crystal & space group & case & functional & lowest q = 0 optical phonon frequency ν$_{opt}$ (minus sign if imaginary) [cm⁻¹] \\
\hline
cubic Ru-Ir compound RuIr$_{7}$ & Fm-3m & - & PET-OMat-S (machine-learned potential) & 100.9 \\
tetragonal Rb-In-Pb-Sn compound Rb$_{2}$In$_{2}$PbSn & P4mm & sheared by +3.6% between the [001] and [110] axes & r2SCAN & 28.55 \\
cubic Sc-Pt-Co-In compound ScPtCoIn & F-43m & - & HSE06 & 121.1 \\
cubic Ca-Pd-Ag compound CaPdAg$_{4}$ & F-43m & ε$_{biax}$ = +1% in the (111) plane & r2SCAN & 29.13 \\